{"compound": "reaction ScCp2Cl* + H* → ScCpCl* + CpH* on Al/Sc-terminated Al3Sc(111)", "method": "optB88-vdW//rev-vdW-DF2", "remark": "the same calculation in rev-vdW-DF2 missed its lab check; DFT didn't follow the whole path; an earlier saddle may be higher", "Ea relative to separately adsorbed reactants [eV]": 0.79}
{"compound": "reaction CH3OH* + F* → CH3O* + HF* on the Rh(111) surface", "method": "rev-vdW-DF2", "remark": "this method missed its lab check; a lower minimum lies just before the saddle", "Ea relative to separately adsorbed reactants [eV]": 0.09}
{"compound": "reaction PhEt* + O* → cyclo[C(CHCH3)CHCHCHCHCH]* + OH* on Mo(110)", "system": "PhEt: ethylbenzene", "method": "r2SCAN+rVV10//rev-vdW-DF2", "remark": "the same calculation in rev-vdW-DF2 missed its lab check", "Ea relative to separately adsorbed reactants [eV]": 1.23}
{"compound": "reaction of Al(CH3CH(CH2)CH3)3* with TiF4* to form Al(CH3CH(CH2)CH3)3F* and TiF3* on Al-terminated Al3Ti(110)", "method": "optB88-vdW//rev-vdW-DF2", "remark": "the same calculation in rev-vdW-DF2 missed its lab check; the saddle is only one stage's, and another may be higher; DFT didn't follow the whole path", "Ea relative to separately adsorbed reactants [eV]": 1.25}
{"compound": "reaction CH2CH(O)CHC* + O* → CHCH(O)CHC* + OH* on the Ir(111) surface", "method": "rev-vdW-DF2", "remark": "this method missed its lab check; a much lower path may exist", "Ea relative to separately adsorbed reactants [eV]": 1.50}
{"compound": "reaction Ru(CH2CHCHCH2)(PhEt)* + O* → Ru(cyclo[C(CHCH3)CHCHCHCHCH])(CH2CHCHCH2)* + OH* on Ru(10-11)", "system": "PhEt: ethylbenzene", "method": "rev-vdW-DF2", "remark": "this method missed its lab check; the barrier may be far too high, as the path may not begin at the reactant's lowest pose", "Ea relative to separately adsorbed reactants [eV]": 1.56}
{"compound": "reaction Mo(OH)* + H* → Mo* + H2O* on Si-terminated hexagonal MoSi2(10-11)", "method": "RPBE//rev-vdW-DF2", "remark": "the saddle is only one stage's, and another may be higher; DFT didn't follow the whole path", "Ea relative to separately adsorbed reactants [eV]": 1.94}
{"compound": "conversion of adsorbed TiI4 and adsorbed SiI3 into adsorbed TiI3 and adsorbed SiI4 on Si-terminated C54-TiSi2(111)", "method": "optB88-vdW//rev-vdW-DF2", "remark": "the same calculation in rev-vdW-DF2 missed its lab check; close to its periodic image, so may depend on the cell's size", "Ea relative to separately adsorbed reactants [eV]": 0.72}